r2SCAN gives AlBa2F7 (space group #15) a first-neighbor distance r(Al–F) of 1.72 Å and a first-neighbor distance r(Ba–F) of 2.66 Å.
r2SCAN+U+rVV10 predicts that Br8CsTl2W (space group #10) has a first-neighbor distance r(W–Br) of 2.51 Å, a first-neighbor distance r(Tl–Br) of 3.02 Å and a first-neighbor distance r(Cs–Br) of 3.61 Å.
r2SCAN+rVV10 gives C16H14S4 (space group P21/c) a first-neighbor distance r(C–H) of 1.08 Å, a shortest C–C bond length of 1.39 Å and a first-neighbor distance r(C–S) of 1.65 Å.
r2SCAN gives Ni2RhSb6 (space group #162) a first-neighbor distance r(Ni–Sb) of 2.53 Å and a first-neighbor distance r(Rh–Sb) of 2.65 Å.
r2SCAN+rVV10 predicts that Ag3Bi3MnSe8 (space group #166) has a first-neighbor distance r(Mn–Se) of 2.61 Å, a first-neighbor distance r(Ag–Se) of 2.80 Å and a first-neighbor distance r(Bi–Se) of 2.91 Å.
r2SCAN gives LaPtZn (space group #187) a first-neighbor distance r(Pt–Zn) of 2.56 Å and a first-neighbor distance r(La–Pt) of 3.23 Å.
r2SCAN gives Co9ScTi2 (space group #166) a shortest Co–Co bond length of 2.33 Å, a first-neighbor distance r(Ti–Co) of 2.71 Å and a first-neighbor distance r(Sc–Co) of 2.75 Å.
r2SCAN gives Ca2Ga2Ru (space group #71) a first-neighbor distance r(Ru–Ga) of 2.49 Å and a first-neighbor distance r(Ca–Ga) of 3.13 Å.
r2SCAN predicts that IrMgNiTi (space group #216) has a first-neighbor distance r(Mg–Ir) of 2.64 Å and a first-neighbor distance r(Ti–Ni) of 2.64 Å.
r2SCAN predicts that As3Cu4Yb2 (space group #189) has a first-neighbor distance r(Cu–As) of 2.34 Å and a first-neighbor distance r(Yb–As) of 2.78 Å.
r2SCAN gives Br4F4SnSr3 (space group #99) a first-neighbor distance r(Sr–F) of 2.50 Å, a first-neighbor distance r(Sn–F) of 2.52 Å, a first-neighbor distance r(Sn–Br) of 3.19 Å and a first-neighbor distance r(Sr–Br) of 3.20 Å.
r2SCAN+rVV10 gives Bi3Ca3Ga (space group #62) a first-neighbor distance r(Ga–Bi) of 2.80 Å and a first-neighbor distance r(Ca–Bi) of 3.19 Å.
r2SCAN gives Ga4Pd3Pt (space group #146) a first-neighbor distance r(Pt–Ga) of 2.54 Å and a first-neighbor distance r(Pd–Ga) of 2.55 Å.
r2SCAN+rVV10 gives Br2Cl2CuK2 (space group #69) a first-neighbor distance r(Cu–Cl) of 2.25 Å, a first-neighbor distance r(Cu–Br) of 2.45 Å and a first-neighbor distance r(K–Cl) of 3.16 Å.
r2SCAN gives Cs2O12TeW3 (space group #173) a first-neighbor distance r(W–O) of 1.74 Å, a first-neighbor distance r(Te–O) of 1.89 Å and a first-neighbor distance r(Cs–O) of 3.05 Å.
r2SCAN predicts that AgBC4N4 (space group P-43m) has a first-neighbor distance r(C–N) of 1.15 Å, a first-neighbor distance r(B–C) of 1.58 Å and a first-neighbor distance r(Ag–N) of 2.24 Å.
r2SCAN gives La3Pd2Al7 (space group R-3m) a first-neighbor distance r(Pd–Al) of 2.58 Å, a shortest Al–Al bond length of 2.76 Å, a first-neighbor distance r(La–Pd) of 3.26 Å and a first-neighbor distance r(La–Al) of 3.31 Å.
r2SCAN gives Co4LaP12 (space group #204) a shortest P–P bond length of 2.25 Å, a first-neighbor distance r(Co–P) of 2.26 Å and a first-neighbor distance r(La–P) of 3.01 Å.
r2SCAN gives Al2Pt3Rh (space group #26) a first-neighbor distance r(Rh–Al) of 2.52 Å and a first-neighbor distance r(Pt–Al) of 2.54 Å.
r2SCAN gives As3Co4S5 (space group #146) a shortest S–S bond length of 2.18 Å, a first-neighbor distance r(Co–S) of 2.27 Å and a first-neighbor distance r(As–S) of 2.28 Å.
r2SCAN+rVV10 gives Cs4Rb3TlI8 (space group R-3m) a first-neighbor distance r(Tl–I) of 3.58 Å, a first-neighbor distance r(Rb–I) of 3.64 Å and a first-neighbor distance r(Cs–I) of 3.80 Å.
r2SCAN+U+rVV10 gives F8OW2 (space group #13) a first-neighbor distance r(W–O) of 1.78 Å and a first-neighbor distance r(W–F) of 1.81 Å.
r2SCAN+U gives LiMnInF6 (space group P42nm) a first-neighbor distance r(Li–F) of 2.05 Å, a first-neighbor distance r(In–F) of 2.08 Å and a first-neighbor distance r(Mn–F) of 2.10 Å.
r2SCAN+U gives F6K2Np (space group #71) a first-neighbor distance r(Np–F) of 2.20 Å and a first-neighbor distance r(K–F) of 2.66 Å.
r2SCAN predicts that Cr4RhIr (space group F-43m) has a shortest Cr–Cr bond length of 2.30 Å, a first-neighbor distance r(Cr–Rh) of 2.74 Å and a first-neighbor distance r(Cr–Ir) of 2.75 Å.
r2SCAN predicts that BiNaP2S6 (space group #1) has a first-neighbor distance r(P–S) of 2.00 Å, a first-neighbor distance r(Bi–S) of 2.77 Å and a first-neighbor distance r(Na–S) of 2.87 Å.
r2SCAN predicts that CHfN3Zr3 (space group #221) has a first-neighbor distance r(Hf–N) of 2.30 Å and a first-neighbor distance r(Zr–C) of 2.30 Å.
r2SCAN gives As4Pt4Ti3 (space group #121) a first-neighbor distance r(Ti–Pt) of 2.52 Å and a first-neighbor distance r(Pt–As) of 2.53 Å.
r2SCAN+rVV10 gives C7H7IN2O3 (space group #2) a first-neighbor distance r(H–N) of 1.01 Å, a first-neighbor distance r(C–H) of 1.08 Å, a first-neighbor distance r(O–N) of 1.24 Å, a first-neighbor distance r(C–N) of 1.33 Å, a first-neighbor distance r(C–O) of 1.35 Å and a shortest C–C bond length of 1.37 Å.
r2SCAN predicts that B4Co4U (space group #137) has a shortest B–B bond length of 1.74 Å, a first-neighbor distance r(Co–B) of 2.06 Å and a first-neighbor distance r(U–Co) of 2.83 Å.
r2SCAN gives GaNi5Rh6 (space group #71) a first-neighbor distance r(Ni–Rh) of 2.52 Å and a first-neighbor distance r(Rh–Ga) of 2.60 Å.
r2SCAN gives AlIn2Ir2NiTi3 (space group #38) a first-neighbor distance r(Ni–Al) of 2.36 Å, a first-neighbor distance r(Ni–In) of 2.57 Å, a first-neighbor distance r(Ir–Al) of 2.61 Å and a first-neighbor distance r(Ti–Ir) of 2.65 Å.